Computed values

When AgPdGa in #187 is calculated with r²SCAN, the volume per atom is 15.9 Å³ per atom. When SrGe4Se2S3 in #71 is calculated with GGA-PBEsol (remark: doubtful), the electron band mass is 0.12 m₀. When BeCdGeS2O2 in #5 is calculated with HSE, the volume per atom is 16.1 Å³ per atom. We ran GGA-PBEsol on Cd3Hg3Se2Te4 in Cm (+1.2% uniaxial strain along [010]) and found that its strain energy E_s is 0.563 meV per atom and its uniaxial stress (tension positive) is 0.441 GPa.